Simulation summary

clean silver (111) surface, ordered monolayer of the phosphonic acid C10H6F17O3P (R-PO(OH)2 → RPO3* + H2, R = 1H,1H,2H,2H-perfluorodecyl); rev-vdW-DF2 (remark: not checked against measurements; a small difference, which magnifies errors); grafting energy per additional molecule between grafting densities of 2.32 and 2.78 nm⁻² (negative = favourable) -0.8 eV; grafting energy per additional molecule between grafting densities of 2.78 and 3.47 nm⁻² (negative = favourable) -0.6 eV